Calculated properties

According to PET-MAD-S 1.6+D3(BJ) (machine-learned potential), SrCdF4 (I41/a) (remark: doubtful) has a stiffness matrix element C44 of 20.46 GPa, a ν (Hill average) of 0.379, a polycrystalline longitudinal sound velocity of 4.773 km/s, a shear sound speed (polycrystalline) of 2.111 km/s and a Debye temperature Θ<sub>D</sub> from the average sound velocity of 291.7 K. According to r2SCAN, Nb<sub>2</sub>Ta<sub>2</sub>CN (No. 156) ((11-20) biaxial strain, ε = +2%) has a volume per atom of 14 A^3/atom.